Q: What does r2SCAN+rVV10 give for Ba-doped m-ZrO<sub>2</sub> (P21/c), 3.12 cat% Ba, with 1.56% compensating O vacancies (epitaxial constraint: polar phase (001), biaxial strain 0%, orientation of lowest energy for this phase, 1 SQS, Zr<sub>31</sub>BaO<sub>63</sub>)?
A: The effective coordination number around Ba is 5.8, the mean bond distance of Ba to its bonded neighbours is 2.558 Å, the effective coordination number around Zr is 6.6, the mean bond distance of Zr to its bonded neighbours is 2.139 Å, the effective coordination number around O is 3.3 and the mean bond distance of O to its bonded neighbours is 2.140 Å.

Q: What does r2SCAN+rVV10 give for polar orthorhombic (Pca21) HfO<sub>2</sub> with Ba on 3.12% of the cation sites and compensating vacancies on 1.56% of the O sites (epitaxial constraint: polar phase (111), biaxial strain 0%, orientation of lowest energy for this phase, 1 SQS, Hf<sub>31</sub>BaO<sub>63</sub>)?
A: The effective coordination number around Ba is 6.9, the mean bond distance of Ba to its bonded neighbours is 2.589 Å, the effective coordination number around Hf is 6.7, the mean bond distance of Hf to its bonded neighbours is 2.128 Å, the effective coordination number around O is 3.3 and the mean bond distance of O to its bonded neighbours is 2.128 Å.

Task: estimate the r2SCAN+rVV10 result for a (110) superlattice of rock-salt SrO and BaO (2 and 2 cation planes in turn, stress-free, space group Pmmn) (remark: not checked against measurements).
Answer: effective number of nearest neighbors around Ba 5.9, maximum atomic displacement of Ba relative to its ideal position 0.04 Å and maximum atomic displacement of O relative to its ideal position 0.15 Å

Q: What does r2SCAN+rVV10 give for Hf<sub>0.5</sub>Zr<sub>0.5</sub>O<sub>2</sub> in the tetragonal P42/nmc structure with Ba replacing 3.12% of the cations, charge-balanced by vacancies on 1.56% of the O sites (epitaxial constraint: polar phase (001), biaxial strain -1%, orientation of lowest energy for this phase, 1 SQS, Zr<sub>16</sub>Hf<sub>15</sub>BaO<sub>63</sub>) (remark: the tetragonal cell is distorted, and is tetragonal only on average)?
A: The effective coordination number around Ba is 8.5, the mean bond distance of Ba to its bonded neighbours is 2.624 Å, the effective coordination number around Hf is 6.5, the mean bond distance of Hf to its bonded neighbours is 2.121 Å, the effective coordination number around Zr is 6.8 and the mean bond distance of Zr to its bonded neighbours is 2.155 Å.

Q: What does r2SCAN+rVV10 give for charge-compensated Ba-doped HfO<sub>2</sub>, space group Pbcn (No. 60), 6.25% cation-site doping, 3.12% of O sites vacant (relaxed lattice parameters and positions (zero stress), one Hf<sub>30</sub>Ba<sub>2</sub>O<sub>62</sub> SQS, no configurational averaging)?
A: The effective coordination number around Ba is 7.3, the mean bond distance of Ba to its bonded neighbours is 2.659 Å, the effective coordination number around Hf is 5.8, the mean bond distance of Hf to its bonded neighbours is 2.088 Å, the effective coordination number around O is 2.9 and the mean bond distance of O to its bonded neighbours is 2.092 Å.